{"formula": "Al4 In3 N8 Sc1", "sg": "P3m1", "case": "Ga_In (site 3 of 3), 1 out of 9", "xc": "MS-B86bl", "remark": "doubtful: it includes the strain energy of another functional's geometry", "substitution energy [eV]": -1.65}
{"formula": "Al2 Co4 Sc1 Zr1", "sg": "P4/mmm", "xc": "HSE12s", "remark": "doubtful: the reference from which the result counts may be unsound", "energy of mixing from ZrCo2Al and ScCo2Al in the Pm-3m structure [meV/atom]": -267.9}
{"formula": "(1 1 1) dimagnesium carbide surface", "sg": "Fm-3m", "case": "18.8 Å slab", "xc": "HSE12s", "electron affinity [eV]": 1.78}
{"formula": "MnAl", "sg": "Pm-3m", "case": "Re substituting for Al, 1 in 16", "xc": "r²SCAN+rVV10", "remark": "doubtful", "net spin moment of the cell [μB]": 52.45}
{"formula": "NaSr2TlCl6", "sg": "R3", "case": "Ag substituting for Sr (site 2 of 2), 1 in 8", "xc": "GGA-PBEsol", "net spin moment of the cell [μB]": 1, "largest spin moment on one atom [μB]": 0.299}
{"formula": "Co2CuAl3", "sg": "P4/mmm", "case": "(110) surface, 6.0 Å film", "xc": "SOGGA", "remark": "doubtful", "magnetic moment [μB per atom]": 0.16}
{"formula": "Al3 Ni2 Pt3", "sg": "P4mm", "xc": "EAM (force field)", "remark": "doubtful: it relaxed to a cell whose proportions differ from the given one's by over 8%", "volume [Å³ per atom]": 14.2}
{"formula": "Ru2 Si2 Yb1", "sg": "I4/mmm", "xc": "HSE06", "theoretical band gap [eV]": 0.00}
{"formula": "rubidium superoxide", "case": "(100) thin film, approx. thickness 10 Å, Cs instead of the outermost Rb", "xc": "GGA-PBEsol", "theoretical band gap [eV]": 0.00}
{"formula": "(1 0 0) In1 N1 Ti3 surface", "sg": "C2/m", "case": "8.9 Å slab", "xc": "GGA-PBEsol", "surface energy [J/m²]": 1.77}
{"formula": "HfVAl2", "sg": "P4/mmm", "case": "neutral V vacancy, 32-atom cell", "xc": "GGA-PBEsol", "density of states within about 0.4 eV of the Fermi level [states/eV per atom]": 0.792}
{"formula": "(1 1 0) Ni2 Ta3 surface", "sg": "I4/mmm", "case": "8.9 Å slab", "xc": "LDA", "work function [eV]": 4.86}
{"formula": "(1 1 0) La1 Te4 Tl5 surface", "sg": "C2/m", "case": "8.9 Å slab", "xc": "HSE12", "remark": "doubtful: it includes the strain energy of another functional's geometry", "surface energy [J/m²]": 0.26}
{"formula": "(1 1 0) K1 Na2 Sb1 surface", "sg": "Fm-3m", "case": "8.2 Å slab", "xc": "HSE06", "theoretical smallest direct gap [eV]": 0.696, "experiment": "K1 Na2 Sb1 (cubic, AlCu2Mn type, Fm-3m): band gap 1.0 eV (p-type)"}
{"formula": "Al1 Ga6 In1 N8", "sg": "P3m1", "case": "N_i (q = 0), 48 atoms/cell", "xc": "HISS", "theoretical widest gap near the Fermi level [eV]": 2.069, "theoretical gap between filled and empty levels [eV]": 2.069, "net spin moment of the cell [μB]": 1, "largest spin moment on one atom [μB]": 0.346}
{"formula": "(10-10) Al3 Cu1 Hf3 Ir2 surface", "sg": "P-62m", "case": "18.6 Å slab", "xc": "GGA-PBEsol", "work function [eV]": 4.20}